DFT results

1. amorphous In-Ga oxide (In:Ga = 1:1), O atom (neighbours Ga at 1.98 Å (which has 5 O), In at 2.15 Å (6 O), In at 2.17 Å (6 O), In at 2.25 Å (5 O); 2.03 Å from the defect) at an O vacancy holding one H (charge +1; as H on metal; the missing O was bonded to 2 In and 2 Ga; nearest metals Ga at 1.6 Å, In at 2.2 Å, In at 2.3 Å, Ga at 2.6 Å and Ga at 3.6 Å): r²SCAN (remark: such values missed their lab check; a learned potential made the glass) ¹⁷O quadrupole coupling C_Q (eQV_zz/h) 2.74 MHz, asymmetry η_Q of the quadrupole coupling tensor 0.74
2. indium monophosphide, Ga_P, charge +4: r²SCAN (remark: such values missed their lab check, which had only other elements; one k-point can split like atoms by about 0.3 eV) initial-state In 3d core-level shift (CLS) in binding energy vs. pristine bulk, mean over 3 atoms 2.8 Å from the defect centre 1.51 eV, initial-state P 2p core-level shift (CLS) in binding energy vs. pristine bulk, mean over 3 atoms 3.3 Å from the defect centre 1.29 eV, initial-state In 3d core-level binding energy shift relative to the pristine crystal for an atom 4.1 Å from the defect center 1.42 eV, initial-state In 3d core-level shift (CLS) in binding energy vs. pristine bulk, mean over 3 atoms 4.2 Å from the defect centre 1.03 eV, initial-state P 2p core-level shift (CLS) in binding energy vs. pristine bulk, mean over 5 atoms 4.4 Å from the defect centre 1.02 eV
3. CH3Cl adsorbed on Al/Cu-terminated η2-CuAl(001) (axes b < c < a): rev-vdW-DF2 (remark: this method missed its lab check) adsorbate binding energy (negative = attractive) -0.44 eV, energy of formation from CH4(g), HCl(g) and H2(g) 0.40 eV
4. monoclinic ZrO2 (space group P21/c), Nb on Zr's site next to interstitial O, charge 0, spin 1/2, about C1 symmetry, nucleus: Zr with 8 O at 2.05 to 2.38 Å, 2.19 Å from the atom with the most spin: PBEsol on HSE06 geometries (remark: this charge is never the stable one; the isotropic part lacks core polarization) anisotropic component (A∥ − A_iso)/2 of the ⁹¹Zr hyperfine tensor 0.34 MHz
5. amorphous In-Zn oxide (In:Zn = 1:2), Zn atom (neighbours O at 1.85, 1.87 and 2.02 Å; nearest metal Zn at 2.75 Å; 2.18 Å from the defect) at an O vacancy (charge +2; the missing O was bonded to 3 Zn; nearest metals Zn at 2.1 Å, Zn at 2.2 Å, Zn at 2.8 Å, Zn at 2.8 Å and Zn at 3.2 Å): r²SCAN (remark: such values missed their lab check; a learned potential made the glass; the sign means little, as η is near 1) ⁶⁷Zn quadrupolar coupling constant C_Q 43.7 MHz, asymmetry η_Q of the quadrupole coupling tensor 0.87
6. clean (0001) facet of α-Al2O3, reaction AlCl3(DME)* + 3 H* (on O) → Al vacancy holding 3 H + AlCl3(DME)(g) (DME = 1,2-dimethoxyethane) at a top Al atom (originally bonded to 3 O), 1.37 nm² cell: rev-vdW-DF2//r2SCAN+rVV10 (remark: not checked against measurements; a state may be metastable) energy required for desorption of the etch product 3.23 eV
7. zinc blende AlN co-doped with 8.33% Li and 8.33% P on the cation sites, stress-free, one quasi-random Al40Li4P4N48 cell: GGA-PBEsol (remark: not checked against measurements) energy difference from the wurtzite phase, E − E_wurtzite -35.3 meV per formula unit
8. reaction MoO(PhEt)* → MoO* + PhEt* on Mo(321), PhEt: ethylbenzene: harmonic transition-state theory on rev-vdW-DF2 (remark: this method missed its lab check on barriers; an adsorbate's ring lies on the surface, and has nearly left its metal) log10 of the forward rate constant in s⁻¹ at 200 °C 4.3, log10 of the forward rate constant in s⁻¹ at 300 °C 5.8, log10 of the forward rate constant in s⁻¹ at 400 °C 6.8
9. InGaZnO4 (amorphous, quench rate = 270 K/ps), H atom (neighbours In at 1.79 Å (which has 5 O), Zn at 1.96 Å (3 O); nearest O at 2.50 and 2.74 Å) at an O vacancy holding one H (charge 0; as H on metal; the missing O was bonded to 2 In and 1 Ga; nearest metals Ga at 1.9 Å, In at 2.3 Å, Zn at 2.7 Å, In at 2.7 Å and In at 3.6 Å): HSE06 on r2SCAN geometries (remark: a learned potential made the glass; it may ionize in a larger cell; this form is never the stable one in HSE06) s-orbital spin population in the atom's PAW sphere 0.011 electrons
10. hydrogenated amorphous silicon carbonitride (SiCN:H) with 21% H (modelled as Si46N32C26H28), reaction Si-N + HCl → Si-Cl + H-N of one molecule with one Si-N bond, at the bond with the lowest transition state found: rev-vdW-DF2 on r2SCAN+rVV10 geometries (remark: barely checked against measurements; the glass is a bond-switching model; this glass's gap and easiest reactions may be those of defects; probably about 0.2 eV too low, to judge by coupled cluster on molecules; the molecule may have easier ways to react; the attacked bond doesn't fully break) barrier to reaction from the molecule's energetically most favourable state beside the bond 0.20 eV
11. 4H-carborundum (space group P63mc, no. 186), (Mg_Si–Ge_Si) defect complex, on the hexagonal site of Si and the quasi-cubic site of Si, net spin 3 μB at charge +1 and 2 μB at charge 0: DD-r2SCAN (remark: the pair isn't bound at some charges; such values missed their lab check) lattice relaxation energy in charge state +1, starting from the relaxed structure of charge state 0 0.31 eV, electron–phonon coupling strength (Huang–Rhys factor) in charge state +1, from the geometry of charge state 0 4.8, ħω_eff, charge state q = +1, along the +1/0 configuration coordinate 53 meV, lattice relaxation energy in charge state 0, starting from the relaxed structure of charge state +1 0.34 eV, electron–phonon coupling strength (Huang–Rhys factor) in charge state 0, from the geometry of charge state +1 5.0, ħω_eff, charge state q = 0, along the +1/0 configuration coordinate 59 meV
12. surface reaction WO2Cl2* → WOCl2* + O* on silicon-terminated tetragonal WSi2(112) precovered with 4.0 N(CH3)2/nm², 1.24 nm² cell: RPBE//rev-vdW-DF2 (remark: the surface itself rearranges; the layer rearranges into a higher form than its reference, and a lower one may exist) ΔE_TS relative to the clean surface (gas-phase reference for both) 2.52 eV
13. hafnium zirconate (space group Pc, no. 7), (La_Zr–Al_Zr) defect complex, polar orthorhombic phase, Hf and Zr in alternate (001) planes, charge -2, atom: O with 2 Hf at 2.02 to 2.18 Å and 1 Zr at 2.05 Å, 2.9 Å from the defect: HSE06 ΔSCF on r2SCAN geometries (remark: such values missed their lab check) O 1s core-level shift relative to the same site in the perfect crystal -1.12 eV, O 1s core-level binding energy shift relative to the average over O sites in the perfect crystal -0.89 eV
14. amorphous Si2N2O with NH2, OH and NH surface densities of 1.7, 3.4 and 3.4 nm⁻², respectively, etch step (*NH)(*O)Si(OH)2 + H2O(g) → (*NH)Si(OH)3 + *OH (H2O breaking the Si-O back bond, with a neighbouring group of the surface as the proton's relay; once the site has reacted with 1 H2O), at the Si that starts bonded to O at 1.62, O at 1.63, O at 1.66 and N at 1.71 Å, whose 1.66 Å bond breaks, 1.18 nm² cell: RPBE//r2SCAN+rVV10 (remark: not checked against measurements; one patch of a glass that a learned potential made; one site of one small amorphous model; the surface is metastable, as it has a lower form) energy of adsorption before reaction (negative = favourable) -0.43 eV, E(product) − E(separated reactants) at the best site found -0.25 eV
15. titanium disilicide (space group Cmcm, no. 63), C at a vacancy trap on the Si sublattice, the lowest of the inequivalent Si sites, C next to 2 Si and 2 Ti: PBEsol on rescaled r2SCAN geometries (remark: not checked against measurements) interstitial C–vacancy binding energy without zero-point correction (positive = attractive) 1.35 eV, C–vacancy binding energy (relative to interstitial C, positive for attraction, with r2SCAN ZPE correction) 1.40 eV
16. amorphous mixed oxide of indium, gallium and zinc in the atomic proportions 4:1:1, H atom (neighbours In at 2.07 Å (which has 5 O), In at 2.12 Å (4 O), In at 2.14 Å (4 O); nearest O at 2.73 and 2.73 Å) at an O vacancy holding two H (charge +2; as one H on metal and a hydroxyl; the missing O was bonded to 3 In; nearest metals In at 2.1 Å, In at 2.1 Å, In at 2.2 Å, In at 3.0 Å and In at 3.5 Å): LAK on r2SCAN geometries (remark: such values missed their lab check, which had only other elements; a learned potential made the glass; the structure isn't a minimum in HSE06) ²H quadrupolar coupling constant (C_Q) -0.029 MHz, asymmetry η_Q of the quadrupole coupling tensor 0.67
17. elemental silicon, (Sb_Si–Al_Si) defect complex, in its lowest form at each charge: DD-r2SCAN Ω_rel at q = 0 16.3 Å³, slope of the defect formation energy versus biaxial strain in the (001) plane (tensile positive) for charge state 0 -127 meV/%, strain derivative of the defect formation energy for uniaxial stress along [110] (tensile strain positive), charge state 0, minimum over defect orientations -63 meV/%, highest slope of formation energy vs. tensile strain among defect orientations, uniaxial stress along [110], charge 0 -56 meV/%
18. a-GaZnO (Ga:Zn = 1:1), nearest metal to an H on metal at an O vacancy holding one H (charge +1): LAK on r2SCAN geometries (remark: such values missed their lab check; a learned potential made the glass) magnitude of the ⁷¹Ga quadrupole coupling constant C_Q, averaged over 14 sites where the metal is Ga 17.0 MHz, smallest absolute ⁷¹Ga NQCC (C_Q) across 14 sites where that atom is Ga 9.1 MHz, highest gallium-71 quadrupolar coupling magnitude C_Q across 14 sites where the atom is gallium 30.5 MHz, 1σ scatter in the magnitude of C_Q(⁷¹Ga) over 14 sites occupied by Ga 5.8 MHz
19. antipolar orthorhombic Pbca ZrO2 with an erbium cation fraction of 6.25% and a compensating oxygen-vacancy concentration of 1.56% of O sites, clamped to the polar phase's (001) plane at -2% biaxial strain, in its own lowest orientation, one quasi-random Zr30Er2O63 cell: LDA (remark: not checked against measurements) shortest axis of the pseudocubic unit cell 4.930 Å, intermediate axis length of the pseudocubic unit cell 5.115 Å, longest pseudocubic axis 5.231 Å
20. fluorinated (001)-oriented m-HfO2 slab with 7.6 bridge-bonded F atoms per nm², Hf atom (bonded to 3 N and 5 C, and to O and F of the surface) of intact adsorbed HfCp(NMe2)3, coverage 0.95 per nm²: r2SCAN ΔSCF on r2SCAN+rVV10 geometries (remark: not checked against measurements; one of several forms of this termination; the surface is metastable, as it has a lower form; less sure for a transition metal in a compound) binding-energy shift of the Hf 4f7/2 photoemission line relative to the Hf site bonded to 3 N and 5 C in the gas-phase HfCp(NMe2)3 precursor 1.61 eV, initial-state part of the Hf 4f7/2 shift (relative to Hf bonded to 3 N and 5 C in gaseous HfCp(NMe2)3) 2.63 eV, final-state (screening) part of the Hf 4f7/2 shift (relative to Hf bonded to 3 N and 5 C in gaseous HfCp(NMe2)3) -1.02 eV
21. initially clean TiO2-ended tetragonal SrTiO3(001) slab in which 5.0 O nm⁻² have each been replaced by 2 Cl, 1.21 nm² cell: r2SCAN+rVV10 (remark: a rebuilt layer, which a real surface needn't reach) change in the vacuum level from the unmodified surface, with potentials aligned deep in the slab 0.88 eV
22. TiN (space group Fm-3m), cleavage through a sheet of Sc on Ti sites in the (100) plane, 2.79 Sc per nm² or 1 per 4 primitive cells of the plane, neutral cell, cut between atomic planes 2.12 Å apart, with Ti and N outermost on both sides: r2SCAN+rVV10 on r2SCAN geometries (remark: not checked against measurements) segregation energy per Sc atom from the bulk to the relaxed fracture surface (negative for an embrittler) -0.40 eV, relative change in relaxed work of separation with respect to the pure crystal -4.9 %, Griffith work of fracture after relaxation (both fracture surfaces together) 3.40 J m-2
23. aqueous H2O + Hf(OH)3(NHHf(OH)3) reaction that gives Hf(OH)3(NH2) + Hf(OH)4, undissociated molecules at 1 mol/L in pure water, no explicit solvent: r2SCAN-D4/SMD//B3LYP-D4 (remark: checked against only a few measurements) reaction Gibbs energy Δ_rG at 25 °C -63.0 kJ mol⁻¹
24. glassy In2O3, reaction In-O + NH3 → In-NH2 + H-O of one molecule with one In-O bond, at one 2.15 Å bond picked for a low product, with the attacked In bonded to 6 O, and the leaving O to 4 In at angles of 95°, 103° and 124° to the bond, in the product: r2SCAN+rVV10 (remark: a learned potential made the glass; other bonds change too) distance between the attacked In and the leaving O 2.90 Å, In–N_mol distance at the attacked In 2.14 Å, internuclear distance r from the transferred H to the N of the attacking molecule 3.64 Å, distance between the leaving-group oxygen and the transferring hydrogen 1.02 Å
25. elemental rhodium (space group Fm-3m, no. 225), kink in a step parallel to the [1-10] direction on the (110) facet, unreconstructed, from the vicinal (15 17 -3) surface with kinks 8.0 Å apart and terraces 10.1 Å wide, mean over the Rh atoms with 7 neighbours within 3.20 Å: GGA-PBEsol atomic shift from the bulk-truncated position perpendicular to the vicinal plane (positive toward the vacuum) -0.12 Å, average bond length change relative to bulk -2.0 %, centre of gravity of the occupied d states referenced to the Fermi energy -2.36 eV
26. Ru substituting for Mo at the (112)[1-10] symmetric tilt grain boundary in C11b MoSi2, substituting on the most open Mo site, one solute atom per 0.82 nm²: r²SCAN (remark: not checked against measurements) energy of the segregated solute minus that of the solute on a substitutional site in bulk MoSi2 0.25 eV
27. amorphous SiO2 with 4.1 OH per nm², C atom (in C12H33HfN4; bonded to 3 H and C; C-C 1.52 Å) of reacted Hf(NEtMe)4 (turned into C12H33HfN4 (with H from the slab, on O)), coverage 0.69 per nm²: r2SCAN ΔSCF on r2SCAN+rVV10 geometries (remark: not checked against measurements; one small patch, and a learned potential made the glass; the surface is metastable, as it has a lower form; other products may be lower) C 1s binding energy shift relative to C bonded to 3 H and one C in gas-phase Hf(NEtMe)4 0.03 eV
28. aluminium nitride, Ni_i, charge +1, 1 unpaired electron, no free-carrier scattering, 1e20 defects/cm³, averaged over directions: PBEsol (partly with r2SCAN force constants) + T-matrix and Boltzmann transport (remark: the same calculation in r2SCAN missed its lab check on dopants that give free carriers; the defect's scattering is probably a little low; leaves out scattering by the defect's spin or reorientation; sensitive to a small gap between the defect's levels) phonon thermal conductivity at 300 K with mean free paths limited to 20 nm by boundary scattering 26.4 W/m·K, phonon thermal conductivity at 300 K with mean free paths limited to 100 nm by boundary scattering 51.0 W/m·K, phonon thermal conductivity at 300 K with mean free paths limited to 1000 nm by boundary scattering 74.4 W/m·K
29. tungsten(IV) selenide, W recoil, 2H polytype, bonded to 6 Se, 150-atom cell at 0 K, at r2SCAN+rVV10's lattice, kicked along [-1 0.52 0.48 0.11], 36° from pointing at a bonded neighbour, on a line that passes 0.9 Å from the W atom 3.2 Å ahead, one trajectory after a recoil of 51.4 eV: r2SCAN molecular dynamics PKA displacement magnitude Δr(t = 9.07 fs) 0.66 Å, PKA displacement magnitude Δr(t = 12.32 fs) 0.88 Å, PKA displacement magnitude Δr(t = 19.32 fs) 1.32 Å, PKA displacement magnitude Δr(t = 27.46 fs) 1.75 Å, PKA displacement magnitude Δr(t = 43.53 fs) 2.25 Å, PKA displacement magnitude Δr(t = 62.25 fs) 2.54 Å
30. dangling bond of Si3≡Si• type near the Si(001)/HfO2 interface, 0.7 Å into the Si from interface 2, the lower (001) face of Si against HfO2, total charge 0, reaction: Si-Cl + H2O → Si-OH + HCl: RPBE (remark: one path at one site in one model; an end point may not be fully relaxed; more than one step, with one saddle converged; the path dips below its end; not checked against measurements) energy of the transition state relative to the final state 1.17 eV
31. amorphous In-Zn oxide (In:Zn = 1:5), H atom (neighbours Zn at 1.75 Å (which has 2 O), Zn at 1.87 Å (3 O); nearest O at 2.94 and 3.02 Å) at an O vacancy holding one H (charge 0; as H on metal; the missing O was bonded to 1 In and 3 Zn; nearest metals Zn at 1.7 Å, Zn at 2.0 Å, Zn at 2.2 Å, In at 2.7 Å and Zn at 3.2 Å): LAK on r2SCAN geometries (remark: a learned potential made the glass) s-orbital spin population in the atom's PAW sphere 0.030 electrons
32. a-InGaO (In:Ga = 3:1), O atom (of a hydroxyl; neighbours In at 2.29 Å (which has 6 O), In at 2.40 Å (6 O), In at 2.44 Å (6 O); H at 0.981 Å; 0.98 Å from the defect) at interstitial H (charge +1; as a hydroxyl; nearest metals In at 2.5 Å, In at 2.7 Å, In at 2.9 Å, In at 3.2 Å and In at 3.3 Å): r²SCAN (remark: such values missed their lab check; a learned potential made the glass) ¹⁷O quadrupole coupling C_Q (eQV_zz/h) -5.56 MHz, asymmetry η_Q of the quadrupole coupling tensor 0.52